DFT results

With r2SCAN+U, we obtain for Magnéli phase V7O13 a shear modulus G of 94 GPa and a Young's modulus of 245 GPa. With r2SCAN+rVV10, we obtain for AgCd32Be7Te40 (space group I-4, no. 82) a shear modulus G of 14 GPa and a Young's modulus of 38 GPa. Calculations on Na5BaI7 (space group Cmcm) with r2SCAN+rVV10 yield a shear modulus G of 10 GPa and a Young's modulus of 25 GPa. Calculations on La2MnVO6 (space group P21/c) with r2SCAN yield a shear modulus G of 54 GPa and a Young's modulus of 146 GPa. Calculations on ScTi2Ir2 (space group I4/mmm, no. 139) with r2SCAN yield a shear modulus G of 26 GPa and a Young's modulus of 75 GPa. With r2SCAN, we obtain for HfPd (space group Pm-3m) a shear modulus G of 29 GPa and a Young's modulus of 81 GPa. With r2SCAN, we obtain for La2Ni4ZnSi3 (space group P4mm) a shear modulus G of 46 GPa and a Young's modulus of 121 GPa. With r2SCAN, we obtain for Mo2MnB2 (space group P4/mbm, no. 127) a shear modulus G of 191 GPa and a Young's modulus of 467 GPa. With r2SCAN, we obtain for ZrV2O7 (space group Pa-3) a shear modulus G of 32 GPa and a Young's modulus of 84 GPa. With r2SCAN+rVV10, we obtain for NaCl-type barium sulphide a shear modulus G of 27 GPa and a Young's modulus of 67 GPa. With r2SCAN+U, we obtain for Ni7SnTa16O48 (space group P-1) a shear modulus G of 88 GPa and a Young's modulus of 228 GPa. Calculations on V5Ge3C (space group P63/mcm) with r2SCAN yield a shear modulus G of 108 GPa and a Young's modulus of 258 GPa. Calculations on PrRhBr (space group P-3m1, no. 164) with r2SCAN+D4 yield a shear modulus G of 14 GPa and a Young's modulus of 38 GPa. With r2SCAN+rVV10, we obtain for Sc10Ge3Sb3 (space group Amm2, no. 38) a shear modulus G of 61 GPa and a Young's modulus of 148 GPa. Calculations on Sr2SmNbO6 (space group P21/c) with r2SCAN yield a shear modulus G of 71 GPa and a Young's modulus of 183 GPa. Calculations on Mg3IrO6 (space group R3, no. 146) with r2SCAN yield a shear modulus G of 82 GPa and a Young's modulus of 210 GPa.